At the r2SCAN level, Si2 V1 in P6_222, hexagonal shows a mean Bader charge of V of 0.86 e and a mean Bader charge of Si of -0.43 e.